Calculated properties

Formula; Space group; Case; Method; Remark; Result
cubic osmium trioxide; No. 221; Cl(O), sublattice concentration 1/24; DFT (LDA); doubtful; N(E) within ~0.4 eV of E_F 0.437 states/eV per atom
(112̄0)-oriented hexagonal WHfN₂ surface; No. 187; 4.4 Å slab; revPBE; doubtful: it includes the strain energy of another functional's geometry; E_surf 2.46 J m-2
monoclinic Si₂GeN₄; No. 11; V(Si)× (site 1 of 2), relative to the pure elements, supercell of 28 atoms; MACE-MPA-0 (machine-learned potential); -; ΔE_f 11.47 eV
La4S5O; Cm; -; DFT (PBE); -; "polycrystalline shear wave velocity 2.239 km/s; θ_D from the mean sound velocity 253.2 K"
Ti2GeSi3; C2; Hf substituting for Ti (next to 3 Ge and 7 Si), 1 in 12; DFT (r2SCAN); doubtful: it includes the strain energy of another functional's geometry; ΔE_sub 0.26 eV
(0 0 1)-oriented monoclinic RuMnP₂ surface; No. 11; 18.0 Å slab; DFT (PBEsol); doubtful; work function Φ 5.15 eV
monoclinic La₄Li₄Si₅Ge; No. 8; -; DFT (PBEsol); -; "mass per unit volume 4.626 g/cm³; mean nearest-neighbour (NN) spacing 2.692 Å; unit-cell edge length a 18.67 Å; b 4.472 Å; c 6.848 Å; lattice parameter β (conventional cell) 90.00 deg"
CaCdF4; Pmmn; (100) surface, 5.8 Å film; PBEsol+D3; -; EA 2.79 eV